[DFT (PBEsol)] ThCr2Si2-type ScCo2Si2, (103) surface plane, no spin: work function = 4.53 eV
[r²SCAN+rVV10] ZnBe2Se3 in Imm2: bulk modulus = 76 GPa